Calculated properties

trigonal Mo₄S₅Se₃ (P3m1), Sb on the S site (site 1 of 5), x_Sb = 6.67% by ωB97X (remark: doubtful: the moment doesn't fit the electron count, so bands are partly filled on this k-mesh) -> calculated maximum gap around the Fermi energy 0.434 eV, calculated HOMO-LUMO gap 0.000 eV, total magnetization of the cell 0.778 Bohr magnetons, largest local spin magnetic moment μ_spin 0.148 Bohr magnetons